Computed values

Q: What does HSE06 give for BaCuAuP4 (space group Fdd2, orthorhombic) (remark: doubtful: it includes the strain energy of another functional's geometry)?
A: The enthalpy of mixing ΔH_mix from the Fddd end members BaAu2P4 and BaCu2P4 is -2.084 meV/atom.